HSE06 gives Mn$_{4}$NiAuN$_{2}$ [P$\bar{6}$m2, #187] a theoretical energy band gap of 0.00 eV.